First-principles data

Compound	System	Functional	Remark	Result
the gas-phase dissociation InMe2(iBu) → InMe(iBu) + CH3	-	B2GP-PLYP-D3(BJ)//ωB97X-D3(BJ)	not checked against measurements	bond strength (BDE, 0 K) 2.64 eV
underdense amorphous InGaZnO4 of density 5.53 g/cm³	Ga atom (bonded to 4 O; 3.72 Å from the defect) at interstitial H (charge -1; as a hydroxyl; nearest metals Zn at 2.6 Å, In at 2.8 Å, Ga at 2.9 Å, Ga at 2.9 Å and In at 3.1 Å)	DFT (r2SCAN)	not checked against measurements; a learned potential made the glass; it may ionize in a larger cell; metals trap two of the electrons, and in HSE06 such forms are almost never as stable as charge +1; without the cell's charged background, about 0.2 eV higher per unit of positive charge; with the core hole its sign may differ	Ga 1s binding energy shift without final-state effects, relative to the Ga average in the defect-free film -0.02 eV; Ga 1s binding energy shift in the initial-state approximation, relative to the same atom without the defect 0.03 eV
amorphous Ta2O5 with 4.7 OH per nm²	reaction MoCl5 → MoCl4* + Cl* at a full inhibitor layer of butylphosphonic acid (bound by BuPO3H2 + OH* → PC4H10O3* + H2O; 4.7 per nm²), 1.27 nm² cell, gas at 10 Pa	transition-state theory on rev-vdW-DF2//r2SCAN+rVV10	not checked against measurements; from a constrained structure, not a true saddle; one patch of a glass that a learned potential made; the final products' energy is unknown; the slab has a lower form; with estimated vibrations	lg(r_net / s⁻¹) per site, competing pathways excluded, T = 250 °C -50.0; lg(r_net / s⁻¹) per site, competing pathways excluded, T = 400 °C -38.8; lg(r_net / s⁻¹) per site, competing pathways excluded, T = 550 °C -31.7
asymmetric 44.4° grain boundary (1 -11 5)/(-1 -1 1) (Σ21) in bcc W	-	LAK + Landauer transport	the same calculation in r2SCAN missed its lab check; a form of nearly equal energy has another resistance	areal resistance 1.46 fΩ m²; average reflection probability R for electrons incident from the (1 -11 5) grain 52.4 %; average reflection probability R for electrons incident from the (-1 -1 1) grain 51.6 %; Landauer conductance per unit cross-sectional area 0.3569 ×10¹⁵ S/m²